Within r²SCAN, YHf3Pd12 [P4/mmm, tetragonal] is found to have a mean atoms-in-molecules (AIM) basin volume for Y of 13.1 Å3, a mean atoms-in-molecules (AIM) basin volume for Hf of 12.5 Å3 and a mean atoms-in-molecules (AIM) basin volume for Pd of 17.2 Å3.